Simulation summary

[rev-vdW-DF2] reaction Al(N(CH3)2)2(EtCp)* → Al(N(CH3)2)(EtCp)* + N(CH3)2* on Al/Co-terminated CoAl(110): Al-N bond length in the transition state (breaking bond) = 2.53 Å, transition-state imaginary-mode wavenumber with immobile slab atoms, sign dropped = 97 cm^-1, total net Bader charge of the adsorbed species in the TS geometry = -0.92 e, ΔE_ZPE‡ for the forward reaction = -0.03 eV
[rev-vdW-DF2] the reaction Al(N(CH3)3)* → Al* + N(CH3)3* on Al/Sc-terminated Al3Sc(111): Al-N bond length in the transition state (breaking bond) = 3.21 Å, transition-state imaginary-mode wavenumber with immobile slab atoms, sign dropped = 76 cm^-1, total net Bader charge of the adsorbed species in the TS geometry = 0.06 e, ΔE_ZPE‡ for the forward reaction = -0.07 eV